Computed values

formula; symmetry; case; functional; result
InGa3Se2S2; P3m1; -; r²SCAN; "calculated Kane energy at the minimum direct band gap 2.74 eV; calculated absorption onset relative to the band gap 0.49 eV"
CaI2Li2Te; I4/mmm; -; r2SCAN+rVV10; calculated Kane energy at the minimum direct band gap 3.85 eV
Ba2Ca2OP2; I4/mmm; -; r²SCAN; calculated Kane energy at the minimum direct band gap 2.11 eV
Rb2AuF; I4/mcm; -; r2SCAN+rVV10; "calculated Kane energy at the minimum direct band gap 5.90 eV; calculated absorption onset relative to the band gap 0.00 eV"
BiCs2GaH2; Imm2; -; r2SCAN+rVV10; "calculated Kane energy at the minimum direct band gap 6.72 eV; calculated absorption onset relative to the band gap 0.15 eV"
Br2ClCsGe; Cmcm; -; r2SCAN+rVV10; calculated Kane energy at the minimum direct band gap 2.90 eV
CdCs2Ge4; Imm2; gap: HSE06, wavelength: 1550, thickness: 500; r2SCAN+rVV10; calculated Kane energy at the minimum direct band gap 0.00 eV
Ba2H6Zn; Fm-3m; gap: own, wavelength: 589, thickness: 500; r²SCAN; calculated Kane energy at the minimum direct band gap 2.21 eV
Ba4LaSbTe4; I4/mmm; -; r2SCAN+rVV10; calculated Kane energy at the minimum direct band gap 1.22 eV
AsBa2Mg2NaSb2; P63/mmc; gap: HSE06, wavelength: 589, thickness: 50; r²SCAN; calculated Kane energy at the minimum direct band gap 0.00 eV
Br6Cs2InSc; Fm-3m; gap: G0W0, wavelength: 589, thickness: 500; r2SCAN+rVV10; calculated Kane energy at the minimum direct band gap 0.06 eV
Br4Cl4ThTi; I-4; -; r2SCAN+rVV10; calculated Kane energy at the minimum direct band gap 0.02 eV
Al4CaSe8Sr; P422; -; r²SCAN; calculated Kane energy at the minimum direct band gap 0.00 eV
MgAl2Te4; R-3m; -; r2SCAN+rVV10; calculated Kane energy at the minimum direct band gap 0.39 eV
Cl2Mg; Pnma; gap: HSE06, wavelength: 589, thickness: 500; r2SCAN+rVV10; calculated Kane energy at the minimum direct band gap 0.00 eV
BaGa2H2P; Cm; -; r²SCAN; "calculated Kane energy at the minimum direct band gap 5.66 eV; calculated absorption onset relative to the band gap 0.04 eV"